{"compound": "Ga2TeS", "space_group": "R3m", "system": "-2% uniaxial strain along [1-100]", "method": "GW (G0W0 from r2SCAN)", "calculated band-gap energy [eV]": 1.63}
{"compound": "ordered AlP0.5As0.5", "space_group": "R-3m, rhombohedral", "method": "SCAN+rVV10", "calculated lowest direct band-gap energy E_dir [eV]": 0.854}
{"compound": "phosphorus pentaiodide", "space_group": "P4/nmm, tetragonal", "system": "under an applied pressure of 2 GPa", "method": "r2SCAN+D4", "remark": "doubtful", "electronic density of states near the Fermi level (within about 0.4 eV) [states/eV per atom]": 0.588}
{"compound": "ZnN2O6", "space_group": "Pa-3, cubic", "system": "uniaxially strained by -2.4% along [110]", "method": "DFT (PBEsol)", "remark": "doubtful", "m_e* [mₑ]": 7.82}
{"compound": "Ni5Co2SiGe3", "space_group": "P3m1, trigonal", "method": "PBEsol+SOC", "electronic density of states near the Fermi level (within about 0.4 eV) [states/eV per atom]": 0.664}
{"compound": "Zn7Cu", "space_group": "Fmmm, orthorhombic", "system": "-4.5% biaxial strain parallel to (010)", "method": "r2SCAN meta-GGA", "volume per atom [A^3/atom]": 13.1}
{"compound": "CsSn2Br5", "space_group": "I4/mcm, tetragonal", "system": "uniaxially strained by +3% along [110]", "method": "r2SCAN meta-GGA", "remark": "doubtful", "reciprocal of the direction-averaged inverse hole effective mass [mₑ]": 1.985}
{"compound": "V4PbC2As", "space_group": "P-6m2, hexagonal", "method": "r2SCAN-L", "volume per atom [A^3/atom]": 13.1}
{"compound": "In3As2Sb", "space_group": "Immm", "system": "+3% biaxial strain in the (001) plane", "method": "DFT (PBEsol)", "volume per atom [A^3/atom]": 24.9}
{"compound": "Cd5ZnSSe5", "space_group": "P3m1, trigonal", "system": "-2% biaxial strain parallel to (0001)", "method": "SevenNet-0 (machine-learned potential)", "energy relative to the unstrained structure [meV atom⁻¹]": 5.252, "avg. in-plane stress (+ = tension) [GPa]": -1.474}
{"compound": "Sc6S2Se2Te5", "space_group": "C2/m", "system": "at 0.5 GPa", "method": "HSE06+D3", "volume per atom [A^3/atom]": 26.9}
{"compound": "Zr4SnTe10", "space_group": "C2/m, monoclinic", "method": "r2SCAN+D3(BJ)", "ΔE_f [eV per atom]": -0.86}
{"compound": "CuV2O6", "space_group": "Amm2", "method": "DFT (PBEsol)", "lowest zone-center optical phonon frequency (negative if imaginary) [cm⁻¹]": 11.01}
{"compound": "HfZr2Pd4Ge2Si2", "space_group": "Immm", "method": "PET-OMat-S (machine-learned potential)", "volume per atom [A^3/atom]": 16.7}
{"compound": "V3CP", "space_group": "Cmcm, orthorhombic", "system": "-1% biaxial strain parallel to (001)", "method": "DFT (PBEsol)", "calculated band-gap energy [eV]": 0.00}
{"compound": "alpha-tetrafluoromethane", "method": "r2SCAN0", "calculated band-gap energy [eV]": 13.20}
{"compound": "Rb2CaMgSb2", "space_group": "Ima2, orthorhombic", "method": "HSE06 hybrid DFT", "volume per atom [A^3/atom]": 37.7}
{"compound": "IrAu7", "space_group": "Fm-3m, cubic", "method": "MACE-MPA-0 (machine-learned potential)", "Voigt–Reuss–Hill shear modulus [GPa]": 30.15, "isotropic Young's modulus in the Voigt–Reuss–Hill (VRH) scheme [GPa]": 84.98, "elastic modulus C11 [GPa]": 182.0, "elastic modulus C12 [GPa]": 142.8, "elastic modulus C44 [GPa]": 40.26, "Poisson's ratio (Hill)": 0.409}
{"compound": "SrY2Te4", "space_group": "P2/m, monoclinic", "method": "r2SCAN meta-GGA", "m_e* [mₑ]": 0.39}
{"compound": "YInPbCl6", "space_group": "P312, trigonal", "method": "DFT (PBEsol)", "ΔE_f [eV per atom]": -1.61}
{"compound": "L-LiTa3O8", "method": "DFT (PBEsol)", "remark": "doubtful: two programs disagree under PBEsol", "m_e* [mₑ]": 1.68}
{"compound": "TaPtS3Se", "space_group": "P3m1, trigonal", "method": "r2SCAN+rVV10", "elastic modulus C33 [GPa]": 34.53, "elastic modulus C44 [GPa]": 14.92, "Poisson's ratio (Hill)": 0.236}
{"compound": "MgCd3SeTe3", "space_group": "Cm", "method": "DFT (PBEsol)", "lowest zone-center optical phonon frequency (negative if imaginary) [cm⁻¹]": 27.38}
{"compound": "TaMn2Ga", "space_group": "P4/mmm", "system": "+1.2% biaxial strain in the (001) plane", "method": "DFT-LDA", "orbital moment of the most magnetic element [μB]": 0.051, "energy relative to the unstrained structure [meV atom⁻¹]": 3.412, "avg. in-plane stress (+ = tension) [GPa]": 3.751}